Within PW91, a sheet of GaS (remark: doubtful) is found to have a hole mass (harmonic mean over directions) of 3.594 m_e. Within LDA, LaAgPbSb (No. 129) (+4.5% biaxial strain parallel to (110)) is found to have a density of states within about 0.2 eV of the Fermi level of 0.529 states/eV per atom, an energy relative to the unstrained cell of 33.37 meV/atom and a mean in-plane stress, positive in tension of 4.310 GPa. Zn$_3$InScO$_6$ (No. 160) was studied in BLYP, where its computed band gap equals 1.39 eV. Within PET-OMat-S (machine-learned potential), Ru$_3$Co$_6$Cu$_5$ (No. 156) (uniaxial [0001] strain of +1%, laterally clamped) is found to have an energy relative to the unstrained cell of 1.108 meV/atom and a uniaxial stress, positive in tension of 2.921 GPa. Th$_2$N$_2$BrCl (No. 11) (+1.5% biaxial strain parallel to (001)) was studied in r2SCAN+rVV10, where its volume equals 20.5 Å³/atom. Pb$_2$SnTiO$_6$ (No. 99) was studied in PBE (remark: doubtful), where its lattice constant c equals 4.327 Å. Within PET-OMAD-S (machine-learned potential), ZrTaNbN$_3$ (No. 44) (+1.2% biaxial strain parallel to (001)) is found to have a volume of 11.1 Å³/atom. EuCO$_3$ (No. 160) was studied in PBE, where its magnetic moment equals 1.40 μB/atom.